Calculated properties

compound; symmetry; system; experimental value; functional; remark; result
RuCo2Cu; C2/m, no. 12; -; -; DFT (PBEsol); not the ground state; "a-axis length 8.344 Å; unit-cell parameter b 2.529 Å; c-axis lattice parameter 4.384 Å; D_calc 10.29 g/cm³; average nearest-neighbour interatomic distance 2.505 Å; angle between the a and c axes of the conventional cell 99.72 °"
Ti2Ga2SnGe; P4mm; +1% uniaxial strain along [110]; -; DFT (PBEsol); -; "a-axis length 4.054 Å; c-axis lattice parameter 6.463 Å; D_calc 6.667 g/cm³; average nearest-neighbour interatomic distance 2.647 Å; distance from titanium to the closest atom in its first coordination shell 2.730 Å; longest Ti bond length in the first coordination shell 2.882 Å"
VFeC; P3m1, no. 156; -; -; DFT (PBEsol); -; "a-axis length 2.861 Å; c-axis lattice parameter 4.151 Å; D_calc 6.705 g/cm³; average nearest-neighbour interatomic distance 1.928 Å; distance from vanadium to the closest atom in its first coordination shell 1.997 Å; longest V bond length in the first coordination shell 1.997 Å"
Sr2CuO4; I4/mmm, no. 139; -; a = 3.795, c = 12.507 Å (oxygen content 4-δ); DFT-LDA; -; "a-axis length 3.792 Å; c-axis lattice parameter 12.07 Å; D_calc 5.793 g/cm³; average nearest-neighbour interatomic distance 2.050 Å; distance from copper to the closest atom in its first coordination shell 1.896 Å; longest Cu bond length in the first coordination shell 1.897 Å"